Calculated properties

Ir6ZrHfB (F-43m), under biaxial strain of -1.5% in the (001) plane / PBEsol / volume: 14.1 Å³/atom